Simulation summary

H interstitial near SiO₂ on polar-face 4H-SiC (2.4 Å into the 4H-SiC from interface 2, the C face, (000-1), of 4H-SiC against SiO2, bonded to 1 C + 1 Si at charge +1, bonded to 1 C at charge -1) was studied in DFT-HSE06 (remark: one site in one model; this method missed its lab check), where its vertical 0-to--1 level measured from the valence band maximum of 4H-SiC equals 2.71 eV, its ionic relaxation energy in charge state -1 after a vertical transition from charge state 0 equals 0.64 eV, its vertical -1-to-0 level measured from the valence band maximum of 4H-SiC equals 1.45 eV, its ionic relaxation energy in charge state 0 after a vertical transition from charge state -1 equals 0.63 eV and its configuration coordinate displacement ΔQ for the 0/-1 transition equals 1.5 amu^½ Å.